## rocksalt lead sulphide
GGA-PBEsol results
Voigt–Reuss–Hill shear modulus: 32.99 GPa
Hill-averaged Young's modulus: 83.63 GPa
elastic stiffness coefficient c11: 148.5 GPa
elastic stiffness coefficient c12: 15.68 GPa
elastic stiffness coefficient c44: 19.81 GPa
largest normal-mode wavenumber at the simulation cell's Brillouin-zone center: 113.7 cm⁻¹
lab value: shear modulus = 31.9 GPa (galena, single crystal, 298 K), Young's modulus = 84 GPa (cubic, polycrystal, 293 K, isotropic average from single-crystal data), C11 = 127 GPa (galena, single crystal, 298 K), C12 = 29.8 GPa (galena, single crystal, 298 K), C44 = 25 GPa (galena, single crystal, 298 K)

## wurtzite GaN (space group P63mc)
GGA-PBEsol results
unit cell dimension a: 3.181 angstrom
c-axis lattice parameter: 5.184 angstrom
mass density: 6.120 g cm⁻³
average distance from each atom to its closest neighbor: 1.945 angstrom
shortest Ga–X distance (X in the first shell): 1.945 angstrom
longest Ga–neighbour distance in the first coordination sphere: 1.952 angstrom
lab value: a = 3.189, c = 5.185 Å (hexagonal), density = 6.15 g/cm³ (298 K)